Calculated properties

- La5YSc4Al5SiO23N (C2): HSE06 hybrid DFT computed direct gap Eg^dir 3.98 eV, computed band gap including spin-orbit coupling 3.97 eV